Simulation summary

SevenNet-0 (machine-learned potential) run on GdRu3B2 [P6/mmm], neutral B vacancy, 36-atom cell, from the pure elements finished: defect formation energy = 1.91 eV